Relaxed structures from a DFT study of the reaction N-H* + TiBr4 → N-TiBr3* + HBr (first ligand exchange) on TiN(111), with a full layer of NH in the places of the next N

They can include metastable forms and reference structures, such as a clean host or a free molecule. Learned potentials proposed many of the starting structures, and made any amorphous part.

A slab (Br3H11N48O12Ti49), relaxed in r2SCAN+rVV10 with the first 48 atoms held:
123
Lattice="10.3475 0 0 -5.1737 8.9612 0 0 0 27.5" pbc="T T F"
O 1.725 0 6
O 6.898 0 6
O -0.862 1.494 6
O 4.311 1.494 6
O 1.725 2.987 6
O 6.898 2.987 6
O -0.862 4.481 6
O 4.311 4.481 6
O -3.449 5.974 6
O 1.725 5.974 6
O -0.862 7.468 6
O 4.312 7.468 6
Ti 3.449 0 6.95
Ti 8.623 0 6.95
Ti 0.862 1.494 6.95
Ti 6.036 1.494 6.95
Ti -1.725 2.987 6.95
Ti 3.449 2.987 6.95
Ti 0.862 4.481 6.95
Ti 6.036 4.481 6.95
Ti -1.725 5.974 6.95
Ti 3.449 5.974 6.95
Ti -4.311 7.468 6.95
Ti 0.862 7.468 6.95
N 0 0 8.169
N 5.174 0 8.169
N 2.587 1.494 8.169
N 7.761 1.494 8.169
N 0 2.987 8.169
N 5.174 2.987 8.169
N -2.587 4.481 8.169
N 2.587 4.481 8.169
N 0 5.974 8.169
N 5.174 5.974 8.169
N -2.587 7.468 8.169
N 2.587 7.468 8.169
Ti 1.725 0 9.389
Ti 6.898 0 9.389
Ti -0.862 1.494 9.389
Ti 4.311 1.494 9.389
Ti 1.725 2.987 9.389
Ti 6.898 2.987 9.389
Ti -0.862 4.481 9.389
Ti 4.311 4.481 9.389
Ti -3.449 5.974 9.389
Ti 1.725 5.974 9.389
Ti -0.862 7.468 9.389
Ti 4.312 7.468 9.389
N 3.45 -0.001 10.612
N 8.616 0.004 10.614
N 0.859 1.488 10.608
N 6.034 1.497 10.614
N -1.724 2.987 10.612
N 3.447 2.984 10.61
N 0.863 4.481 10.61
N 6.04 4.481 10.609
N -1.718 5.974 10.608
N 3.448 5.975 10.609
N -4.312 7.466 10.61
N 0.862 7.475 10.614
Ti 5.174 0.01 11.84
Ti 2.579 1.49 11.833
Ti 7.753 1.499 11.839
Ti 0.006 2.983 11.823
Ti 5.169 2.997 11.831
Ti -2.578 4.487 11.833
Ti 2.588 4.486 11.823
Ti 0.01 5.978 11.832
Ti 5.168 5.974 11.821
Ti -2.586 7.462 11.823
Ti 2.591 7.462 11.835
Ti 5.167 8.954 11.831
N 4.312 1.492 13.049
N 1.728 2.982 13.039
N 6.899 2.986 13.048
N 4.305 4.492 13.046
N -3.446 5.969 13.039
N 1.726 5.982 13.049
N 4.304 7.469 13.048
N 6.89 0.015 13.065
N 9.483 1.49 13.054
N -0.843 4.479 13.05
N -0.859 7.468 13.055
N -3.458 8.943 13.051
Ti 8.607 0.003 14.317
Ti 0.856 1.477 14.301
Ti -1.714 2.996 14.298
Ti 3.442 2.956 14.259
Ti 0.875 4.471 14.26
Ti 6.068 4.472 14.26
Ti -1.706 5.972 14.3
Ti 3.441 5.989 14.256
Ti 0.872 7.482 14.318
Ti 6.039 7.454 14.26
Ti -1.735 8.956 14.299
Ti 6 1.556 14.352
N 2.566 1.47 15.311
N -2.557 4.486 15.311
N 2.585 7.473 15.335
N 5.159 0.011 15.36
N 7.759 1.512 15.359
N 0.018 2.985 15.351
N 5.138 3.048 15.391
N 2.671 4.455 15.45
N 5.155 5.888 15.449
N 0.024 5.968 15.353
N -2.594 7.45 15.351
N 5.167 8.937 15.353
H 2.64 1.581 16.332
H 7.656 4.475 16.331
H 2.132 4.558 16.316
H 5.329 6.409 16.315
H 5.142 0.057 16.376
H 7.727 1.552 16.376
H 0.01 2.985 16.368
H 0.009 5.967 16.371
H 2.675 7.322 16.354
H -2.591 7.455 16.368
H 5.171 8.948 16.371
Ti 4.44 4.257 16.723
Br 3.325 2.597 18.209
Br 6.439 4.355 18.209
Br 3.358 6.171 18.187

A slab (Br3H11N48O12Ti49), relaxed in r2SCAN+rVV10 with the first 48 atoms held:
123
Lattice="10.3475 0 0 -5.1737 8.9612 0 0 0 27.5" pbc="T T F"
O 1.725 0 6
O 6.898 0 6
O -0.862 1.494 6
O 4.312 1.494 6
O 1.725 2.987 6
O 6.898 2.987 6
O -0.862 4.481 6
O 4.312 4.481 6
O -3.449 5.974 6
O 1.725 5.974 6
O -0.862 7.468 6
O 4.312 7.468 6
Ti 3.449 0 6.95
Ti 8.623 0 6.95
Ti 0.862 1.494 6.95
Ti 6.036 1.494 6.95
Ti -1.725 2.987 6.95
Ti 3.449 2.987 6.95
Ti 0.862 4.481 6.95
Ti 6.036 4.481 6.95
Ti -1.725 5.974 6.95
Ti 3.449 5.974 6.95
Ti -4.312 7.468 6.95
Ti 0.862 7.468 6.95
N 0 0 8.17
N 5.174 0 8.17
N 2.587 1.494 8.17
N 7.761 1.494 8.17
N 0 2.987 8.17
N 5.174 2.987 8.17
N -2.587 4.481 8.17
N 2.587 4.481 8.17
N 0 5.974 8.17
N 5.174 5.974 8.17
N -2.587 7.468 8.17
N 2.587 7.468 8.17
Ti 1.725 0 9.389
Ti 6.898 0 9.389
Ti -0.862 1.494 9.389
Ti 4.312 1.494 9.389
Ti 1.725 2.987 9.389
Ti 6.898 2.987 9.389
Ti -0.862 4.481 9.389
Ti 4.312 4.481 9.389
Ti -3.449 5.974 9.389
Ti 1.725 5.974 9.389
Ti -0.862 7.468 9.389
Ti 4.312 7.468 9.389
N 3.449 0.007 10.614
N 0.864 1.493 10.613
N 6.03 1.498 10.615
N 3.448 2.991 10.614
N 8.62 2.982 10.609
N 0.861 4.478 10.609
N 6.037 4.48 10.613
N -1.723 5.974 10.61
N 3.453 5.974 10.609
N -4.305 7.468 10.609
N 0.862 7.469 10.609
N 3.449 8.96 10.61
Ti 2.588 1.503 11.841
Ti 7.754 1.487 11.832
Ti -0.008 2.984 11.834
Ti 5.167 2.992 11.841
Ti -2.581 4.478 11.823
Ti 2.582 4.49 11.833
Ti 0.003 5.98 11.821
Ti 5.181 5.98 11.834
Ti -2.576 7.47 11.833
Ti 2.582 7.468 11.821
Ti 0.005 8.955 11.833
Ti 5.175 8.956 11.823
N 6.891 0.002 13.047
N 1.726 2.985 13.049
N -0.859 4.476 13.039
N 4.312 4.479 13.049
N 1.718 5.985 13.045
N -0.86 7.475 13.047
N 4.314 7.463 13.039
N 1.728 0 13.054
N 4.304 1.508 13.065
N 9.477 1.477 13.05
N 6.897 2.984 13.054
N -3.43 5.972 13.05
Ti 3.458 0.016 14.317
Ti 0.852 1.49 14.299
Ti 6.019 1.495 14.317
Ti 8.615 2.969 14.301
Ti 0.854 4.45 14.26
Ti 6.046 4.489 14.298
Ti -1.711 5.964 14.26
Ti 3.481 5.967 14.26
Ti -4.291 7.467 14.301
Ti 0.855 7.481 14.253
Ti 3.453 8.946 14.259
Ti 3.413 3.053 14.353
N 5.171 0.005 15.335
N -0.02 2.964 15.311
N 5.205 5.981 15.311
N 2.573 1.504 15.359
N 7.754 1.469 15.353
N 5.172 3.005 15.359
N -2.568 4.478 15.351
N 2.552 4.543 15.392
N 0.084 5.949 15.45
N 2.567 7.383 15.449
N -2.562 7.461 15.353
N 5.167 8.944 15.35
H 0.054 3.078 16.332
H 5.069 5.971 16.332
H -0.455 6.056 16.316
H 2.74 7.905 16.315
H 7.757 1.48 16.371
H 2.558 1.551 16.376
H 5.141 3.043 16.376
H -2.574 4.478 16.368
H -2.573 7.464 16.37
H 0.087 8.813 16.353
H 5.168 8.949 16.367
Ti 1.853 5.753 16.722
Br 0.75 4.085 18.21
Br 3.85 5.862 18.21
Br 0.761 7.662 18.187

A slab (Br3H11N48O12Ti49), relaxed in r2SCAN+rVV10 with the first 48 atoms held:
123
Lattice="10.3475 0 0 -5.1737 8.9612 0 0 0 27.5" pbc="T T F"
O 1.725 0 6
O 6.898 0 6
O -0.862 1.494 6
O 4.311 1.494 6
O 1.725 2.987 6
O 6.898 2.987 6
O -0.862 4.481 6
O 4.311 4.481 6
O -3.449 5.974 6
O 1.725 5.974 6
O -0.862 7.468 6
O 4.312 7.468 6
Ti 3.449 0 6.95
Ti 8.623 0 6.95
Ti 0.862 1.494 6.95
Ti 6.036 1.494 6.95
Ti -1.725 2.987 6.95
Ti 3.449 2.987 6.95
Ti 0.862 4.481 6.95
Ti 6.036 4.481 6.95
Ti -1.725 5.974 6.95
Ti 3.449 5.974 6.95
Ti -4.311 7.468 6.95
Ti 0.862 7.468 6.95
N 0 0 8.169
N 5.174 0 8.169
N 2.587 1.494 8.169
N 7.761 1.494 8.169
N 0 2.987 8.169
N 5.174 2.987 8.169
N -2.587 4.481 8.169
N 2.587 4.481 8.169
N 0 5.974 8.169
N 5.174 5.974 8.169
N -2.587 7.468 8.169
N 2.587 7.468 8.169
Ti 1.725 0 9.389
Ti 6.898 0 9.389
Ti -0.862 1.494 9.389
Ti 4.311 1.494 9.389
Ti 1.725 2.987 9.389
Ti 6.898 2.987 9.389
Ti -0.862 4.481 9.389
Ti 4.311 4.481 9.389
Ti -3.449 5.974 9.389
Ti 1.725 5.974 9.389
Ti -0.862 7.468 9.389
Ti 4.312 7.468 9.389
N 3.448 0.008 10.61
N 0.86 1.491 10.608
N 6.033 1.497 10.61
N 3.45 2.998 10.611
N 8.622 2.98 10.61
N 0.86 4.48 10.612
N 6.041 4.482 10.61
N -1.726 5.974 10.612
N 3.45 5.974 10.613
N -4.306 7.466 10.612
N 0.859 7.469 10.61
N 3.451 8.95 10.612
Ti 5.171 0.007 11.846
Ti 2.587 1.516 11.815
Ti 7.761 1.472 11.814
Ti -0.003 2.979 11.846
Ti 5.178 2.995 11.828
Ti -2.574 4.47 11.826
Ti 2.572 4.492 11.835
Ti -0.003 5.975 11.828
Ti 5.18 5.974 11.835
Ti -2.574 7.479 11.826
Ti 2.572 7.457 11.835
Ti -5.169 8.955 11.827
N 6.893 0.005 13.043
N 4.3 1.507 13.049
N 9.473 1.479 13.05
N 1.718 2.982 13.044
N 6.892 2.996 13.047
N -0.861 4.476 13.043
N 4.32 4.483 13.045
N -3.428 5.973 13.044
N -0.861 7.473 13.043
N 4.32 7.465 13.043
N -3.454 8.951 13.047
N 1.74 5.974 13.075
Ti 8.617 0.007 14.247
Ti 3.442 2.982 14.246
Ti -1.714 5.974 14.248
Ti 3.447 0.002 14.295
Ti 0.854 1.493 14.299
Ti 6.026 1.494 14.3
Ti 8.622 2.985 14.295
Ti 0.841 4.454 14.253
Ti 3.536 5.974 14.317
Ti 0.842 7.495 14.252
Ti 6.016 4.521 14.375
Ti 6.016 7.427 14.372
N 5.163 0.017 15.32
N 7.751 1.48 15.349
N -0.011 2.969 15.32
N 5.187 5.974 15.261
N 10.335 0.001 15.354
N 2.577 1.508 15.35
N 5.161 2.985 15.354
N -2.563 4.479 15.355
N -2.563 7.469 15.354
N 2.546 4.536 15.458
N 0.067 5.972 15.457
N 2.543 7.414 15.458
H 0.052 3.074 16.341
H 2.855 4.001 16.277
H -0.541 5.983 16.283
H 2.867 7.94 16.277
H 0.045 8.867 16.341
H 2.582 1.477 16.367
H 7.758 1.507 16.366
H 5.159 2.987 16.371
H -2.581 4.494 16.372
H -2.579 7.454 16.371
H 5.163 8.956 16.371
Ti 1.751 5.973 16.783
Br 0.73 4.163 18.219
Br 3.785 6.029 18.157
Br 0.631 7.726 18.218
